When AlSe (space group I4/mcm) is calculated with DFT (r2SCAN), the average DOS within approximately ±0.2 eV of the Fermi level is 0.063 states/eV per atom.
When TiW3 (space group C2/m) (uniaxial strain ε = -2% along [010]) is calculated with DFT (r2SCAN), the largest W–ligand distance in the first coordination shell is 3.212 Å and the avg. transverse strain εT is 0.693 %.